DFT results

transition-state theory on HSE06-D3(BJ)//r2SCAN+rVV10 predicts that HfCl4 adsorbed on a full inhibitor layer of methanethiol (bound by MeSH + OH* → CH3S* + H2O; 3.3 per nm²), less one molecule per cell, on a-HfO₂ (6.7 OH/nm²) (cell footprint 1.19 nm²) (remark: not checked against measurements; one patch of a glass that a learned potential made; with estimated vibrations) has a Arrhenius activation energy of molecular desorption (250 °C) of 1.88 eV, a log10 of the rate constant of molecular desorption in s⁻¹ (150 °C) of -4.6, a log10 of the rate constant of molecular desorption in s⁻¹ (250 °C) of -0.3 and a log10 of the rate constant of molecular desorption in s⁻¹ (350 °C) of 2.6.